With ωB97M-V/SMD//B3LYP-D4, we obtain for Ge–O bond cleavage in Ge(OH)-OGeOH (a cluster model of GeO) by HF in aqueous solution (3 additional explicit water molecules, 1 M etchant, associative mechanism) (remark: this method missed its lab check; rough, as its top isn't a saddle) an in vacuo electronic energy contribution to the free energy of activation at 25 °C of -49.7 kJ mol⁻¹, a continuum solvation term of the activation Gibbs energy ΔG‡ at 25 °C of 19.6 kJ mol⁻¹, a ΔZPE term of the free-energy barrier ΔG‡ at 25 °C of 4.0 kJ mol⁻¹, a thermal correction to ΔH‡ at 25 °C (ZPE not included) of -0.5 kJ mol⁻¹ and an entropic barrier −TΔS‡ at 25 °C of 53.4 kJ mol⁻¹.